Calculated properties

Crystal & System & Method & Remark & Reaction threshold energy from thermochemistry at 0 K [eV] \\
\hline
gas-phase dissociative electron attachment e⁻ + PHEt → PH⁻ + C2H5 & - & CCSD(T)//ωB97X-D3(BJ) & not checked against measurements & 1.74 \\
gas-phase reaction e + As(SH)2 → SH⁺ + As(SH) + 2e & - & PBE0-D3(BJ)//ωB97X-D3(BJ) & not checked against measurements & 12.95 \\
the gas-phase ion-pair formation e⁻ + ZrF4(AsH3) → ZrF3(AsH3)⁺ + F⁻ + e⁻ & - & ωB97M-V//ωB97X-D3(BJ) & not checked against measurements & 9.64 \\
the gas-phase dissociative ionization e⁻ + Si(NEt2)(OMe)2 → Si(NEt2)(OMe)⁺ + OCH3 + 2 e⁻ & - & PBE0-D3(BJ)//ωB97X-D3(BJ) & not checked against measurements & 10.37 \\
gas-phase dissociative ionization e⁻ + TiCpMe → TiCp + CH3⁺ + 2 e⁻ & - & CCSD(T)//ωB97X-D3(BJ) & not checked against measurements; a ground state's spin is unsure & 12.86 \\
gas-phase dissociative electron attachment e⁻ + IrMeCl2 → IrCl2⁻ + CH3 & - & ωB97M-V//ωB97X-D3(BJ) & not checked against measurements & -0.80 \\
gas-phase electron-impact dissociative ionization COCl2 + e⁻ → O⁺ + CCl2 + 2e⁻ & - & r2SCAN-D4//ωB97X-D3(BJ) & not checked against measurements & 21.01 \\
gas-phase dissociative ionization e⁻ + GeH(OMe)3 → GeH(OMe)2⁺ + OCH3 + 2 e⁻ & - & r2SCAN-D4//ωB97X-D3(BJ) & not checked against measurements & 10.71 \\
gas-phase dissociative electron attachment e⁻ + B(allyl)Cl2 → BCl2⁻ + allyl & - & r2SCAN-D4//ωB97X-D3(BJ) & not checked against measurements & 2.28 \\
gas-phase dissociative electron attachment e⁻ + AlMe3(PMe3) → AlMe2(PMe3) + CH3⁻ & - & PBE0-D3(BJ)//ωB97X-D3(BJ) & not checked against measurements & 3.47 \\
gas-phase reaction e + Si(SiH3)Cl → SiH3⁺ + SiCl + 2e & - & CCSD(T)//ωB97X-D3(BJ) & not checked against measurements & 10.51 \\
gas-phase ion-pair formation e⁻ + Rh(hfac)(cod) → Rh(hfac)⁻ + cod⁺ + e⁻ & cod: 1,5-cyclooctadiene, hfac: hexafluoroacetylacetonato & PBE0-D3(BJ)//ωB97X-D3(BJ) & not checked against measurements; the double hybrid and the other functionals disagree & 10.45 \\
gas-phase ion-pair formation e⁻ + Ca(allyl) → Ca⁺ + allyl⁻ + e⁻ & - & ωB97M-V//ωB97X-D3(BJ) & not checked against measurements & 7.07 \\
gas-phase dissociative electron attachment e⁻ + n-C5H12 → CH3CHCH2CH2CH3 + H⁻ & parent molecule: pentane & r2SCAN-D4//ωB97X-D3(BJ) & not checked against measurements & 3.24 \\
gas-phase electron-impact dissociative ionization SnH3Br + e⁻ → H⁺ + SnH2Br + 2e⁻ & - & ωB97M-V//ωB97X-D3(BJ) & not checked against measurements & 16.57 \\
gas-phase dissociative ionization e⁻ + GeMe(OH)3 → GeMe(OH)2 + OH⁺ + 2 e⁻ & - & CCSD(T)//ωB97X-D3(BJ) & not checked against measurements & 17.60 \\
the gas-phase dissociative electron attachment e⁻ + WHCl3 → WHCl2 + Cl⁻ & - & CCSD(T)//ωB97X-D3(BJ) & not checked against measurements & 0.70 \\
the gas-phase dissociative electron attachment e⁻ + GeClBr2 → GeClBr⁻ + Br & - & CCSD(T)//ωB97X-D3(BJ) & not checked against measurements & -0.17 \\
the gas-phase dissociative electron attachment e⁻ + C5F12 → CF3CFCF2CF2CF3⁻ + F & parent molecule: perfluoropentane & ωB97M-V//ωB97X-D3(BJ) & not checked against measurements & 2.12 \\
gas-phase ion-pair formation e⁻ + SiF2(NHMe) → SiF2⁻ + NHMe⁺ (rearranged) + e⁻ & - & ωB97M-V//ωB97X-D3(BJ) & not checked against measurements & 7.84 \\
gas-phase ion-pair formation e⁻ + GeH(OMe) → GeH⁻ + OCH3⁺ (rearranged) + e⁻ & - & ωB97M-V//ωB97X-D3(BJ) & not checked against measurements & 9.83 \\
gas-phase ion-pair dissociation e⁻ + SnFBr3 → SnBr3⁺ + F⁻ + e⁻ & - & CCSD(T)//ωB97X-D3(BJ) & not checked against measurements & 9.50 \\
gas-phase dissociative ionization e⁻ + GeCl3(NEt2) → GeCl3 + NEt2⁺ (rearranged) + 2 e⁻ & - & r2SCAN-D4//ωB97X-D3(BJ) & not checked against measurements & 7.97 \\
gas-phase dissociative ionization e⁻ + AuMe(NH3) → AuMe + NH3⁺ + 2 e⁻ & - & r2SCAN-D4//ωB97X-D3(BJ) & not checked against measurements & 11.20 \\